DFT results

| compound | case | functional | remark | isotropic ¹¹⁹Sn hyperfine coupling constant A_iso [MHz] | A_dip(¹¹⁹Sn) (A∥ = A_iso + 2A_dip) [MHz] |
|---|---|---|---|---|---|
| rutile SnO2 | Hg_Sn, charge +1, spin 1/2, about C2h symmetry, nucleus: Sn with 6 O at 2.03 to 2.07 Å, 2.04 Å from the atom with the most spin, mean of 2 alike | HSE06 | the isotropic part lacks core polarization | 147 | -2.45 |